Cu (Fm-3m), cleavage through a sheet of Sb on Cu sites in the (111) plane, 4.52 Sb per nm² or 1 per 4 primitive cells of the plane, neutral cell, cut between atomic planes 2.06 Å apart
functional: RPBE on rescaled r2SCAN geometries
remark: the same calculation in r2SCAN missed its lab check
change in relaxed cleavage energy per antimony atom (energy of segregation from the crystal to the cleaved surface, negative means embrittlement): -1.61 eV
relative change in relaxed W_sep vs. the pure crystal: -49.7 %